First-principles data

Within PET-MAD-S 1.6 (machine-learned potential), W2CuPt in P4/mmm, #123 is found to have a Hill-averaged shear modulus G_H of 67.62 GPa, a modulus of elasticity (Hill average) of 185.8 GPa, a C11 of 291.3 GPa, a C12 of 273.1 GPa, a C13 of 172.1 GPa and a C33 of 399.4 GPa.